Simulation summary

r²SCAN+SOC predicts that La3Ag2Au2Sn4 (space group Imm2) (remark: doubtful: it includes the strain energy of another functional's geometry) has an energy of mixing ΔE_mix (reference states: La₃Ag₄Sn₄ and La₃Au₄Sn₄, both in space group C2/m) of -5.267 meV/atom.